1. rhombohedral HfW2C2 [R-3m], B_C, 1-in-14 replacement: r2SCAN a 3.100 Å, cell parameter along the c axis 22.32 Å, average distance from the dopant site to its 6 nearest neighbors 2.234 Å, relative variation of the volume per atom 0.420 %